compound	space group	case	method	remark	result
an adatom of Ni on free-standing monolayer 1T-SnS2	-	-	rev-vdW-DF2	at one charge the adatom has sunk in, nearly as a split interstitial; such values missed their lab check	(+2/+1) charge transition level above the VBM -0.87 eV; (+2/+1) charge transition level below the CBM 2.36 eV; (+2/+1) transition level referenced to vacuum -7.82 eV
α-tellurium dioxide	-	Ca atom occupying a Te lattice site	r2SCAN with HSE06 band edges	the host's gap may be too narrow; the carriers probably lie mostly on the host's atoms	(0/-2) charge transition level above the VBM 1.26 eV; (0/-2) charge transition level below the CBM 2.91 eV
F on O's site in a stack of monoclinic HfO₂(010) between TiN(001) electrodes with 3.7 more O per nm²	-	7.4 Å from the electrode's outer plane at interface 1, in the monoclinic HfO2, at a site bonded to 3 Hf, 9.4×10¹³ per cm²	LAK	one site in one model; includes a wider rearrangement of the stack; not checked against measurements	E_form (E_F = electrode Fermi level, μ referenced to molecular F₂ and O₂) -0.16 eV
hafnium nitride (HfN)	Fm3̄m	Os atom occupying a N lattice site, rich limits set by the pure elements or spontaneous vacancies, ignoring other compounds	RPBE on r2SCAN geometries	not checked against measurements	Os impurity formation energy in the Hf-rich limit, referenced to bulk Os 4.92 eV; Os impurity formation energy in the N-rich limit, referenced to bulk Os 5.69 eV
aminated (001)-oriented monoclinic HfO₂ with surface densities of 3.8 nm⁻² for bridging NH₂ and 3.8 nm⁻² for bridging OH	-	P atom (bonded to 3 H, and to Hf of the surface) of intact adsorbed PH3, coverage 0.95 per nm²	r2SCAN ΔSCF on r2SCAN+rVV10 geometries	its lab check passed, but had no case like this; the surface is metastable, as it has a lower form	P 2p3/2 BE (vs. E_vac of the adsorbate-free surface, one-point calibration to experiment) 136.10 eV
HZO (HfZrO₄)	Cmmm	K atom occupying a Hf lattice site, in the growth that favours it most, with chemical potentials relative to the elements of -2.19 eV for K and -9.21 eV for Hf	r2SCAN with HSE06 band edges + a polaron self-interaction correction	the host itself is unstable; the chemical potentials are unsure; not checked against measurements	energy of formation for net charge -2 with the electron chemical potential at the VBM 8.43 eV
second intermediate in the aqueous cleavage of the B-O bond of B(OH)2-OSi(OH)3 (a cluster model of borosilicate glass) by HF2⁻	-	6 further explicit waters, etchant at 1 mol/L, associative path; at this point: adduct	ωB97M-V/SMD//B3LYP-D4	-	WBI of the B–O bond to the leaving group 0.51; q_IAO(central B) 0.96 e; intrinsic atomic orbital (IAO) charge of the departing oxygen -0.79 e; Wiberg bond index of the newly formed B–F bond 0.72
amorphous ternary oxide containing indium and gallium in a mole ratio of 1 to 5	-	Ga atom (bonded to 4 O; to 5 O without the defect; 2.06 Å from the defect) at an O vacancy (charge +2; the missing O was bonded to 3 Ga; nearest metals Ga at 2.1 Å, Ga at 2.4 Å, Ga at 3.0 Å, Ga at 3.1 Å and Ga at 3.6 Å)	r2SCAN	not checked against measurements; a learned potential made the glass; includes a lasting rearrangement of the glass; without the cell's charged background, about 0.2 eV higher per unit of positive charge; with the core hole its sign may differ	Ga 1s binding energy shift in the initial-state approximation, relative to the Ga mean in the pristine film 0.31 eV; Ga 1s binding energy shift without final-state effects, relative to the same atom in the absence of the defect 0.21 eV
gaseous CoCl2(NH3)	-	name: amminedichlorocobalt	G0W0@ωB97X-D3(BJ)//ωB97X-D3(BJ)	not checked against measurements	ionisation energy of occupied level 1, counted from the highest, degenerate levels grouped 10.0 eV; ionisation energy of occupied level 2, counted from the highest, degenerate levels grouped 10.4 eV; ionisation energy of occupied level 3, counted from the highest, degenerate levels grouped 10.6 eV; ionisation energy of occupied level 4, counted from the highest, degenerate levels grouped 10.6 eV; ionisation energy of occupied level 5, counted from the highest, degenerate levels grouped 11.2 eV; ionisation energy of occupied level 6, counted from the highest, degenerate levels grouped 11.3 eV
scandium at a Σ13 (510)[001] symmetrical tilt grain boundary in body-centered cubic molybdenum	-	1.32 solute atoms per nm²	RPBE	the same calculation in r2SCAN missed its lab check	impurity segregation energy at its preferred segregation site, relative to its preferred site in bulk molybdenum (negative if bound) -1.02 eV
interstitial O in amorphous In2O3	-	at a site where it rests at charge 0 as a peroxide ion, with O bonded to In at 2.12 Å, In at 2.20 Å, and O bonded to In at 2.17 Å, In at 2.21 Å, Fermi level at the conduction band minimum, against ½O2	r2SCAN	a learned potential made the glass; not checked against measurements, and a related check on crystals missed; one site in one model; includes a lasting rearrangement of the glass	energy required to form the defect in charge state -2 -0.74 eV
gas-phase dissociative electron attachment e⁻ + V(NtBu)Cl3 → VCl3 + NtBu⁻	-	-	PBE0-D3(BJ)//ωB97X-D3(BJ)	not checked against measurements; the double hybrid and the other functionals disagree	thermodynamic threshold energy at 0 K 3.42 eV
the aqueous cleavage of the Si-Si bond of SiH2(OH)-SiH3 (a cluster model of silicon) by NH2O⁻	-	3 further explicit waters, etchant at 1 mol/L, an alternative to the lowest path found, associative path	ωB97M-V/C-PCM//B3LYP-D4	this method missed its lab check	Gibbs free energy barrier at 25 °C (largest rise from the reactants or any preceding minimum) 30.3 kJ mol⁻¹
tBuOH adsorbed on bare monoclinic ZrO2(-111)	-	coverage 0.75 per nm², intact	rev-vdW-DF2//r2SCAN+rVV10	at best metastable, as a reacted form is lower in r2SCAN+rVV10	adsorption energy, negative when adsorption is favourable -1.40 eV
amorphous ternary oxide containing gallium and zinc in a mole ratio of 5 to 1	-	O atom (neighbours Ga at 1.83 Å (which has 4 O), Ga at 1.87 Å (4 O), Ga at 1.89 Å (5 O)), defect-free, quenched sample 8	r2SCAN ΔSCF	not checked against measurements; a learned potential made the glass	O 1s core-level shift (CLS) from the mean O binding energy in the pristine film 0.53 eV
SiHMe3 adsorbed on bare wurtzite ZnO(10-10)	-	coverage 0.75 per nm², intact	rev-vdW-DF2//r2SCAN+rVV10	not checked against measurements; at best metastable, as a reacted form is lower in r2SCAN+rVV10	adsorption energy, negative when adsorption is favourable -0.78 eV